1. underdense amorphous InGaZnO₄ of density 5.53 g/cm³, O atom (bonded to 1 Ga and 2 Zn at 1.86 to 1.98 Å), defect-free quenched configuration #5: r²SCAN (remark: such values missed their lab check; a learned potential made the glass) ¹⁷O C_Q 4.91 MHz, quadrupolar asymmetry parameter η_Q 0.42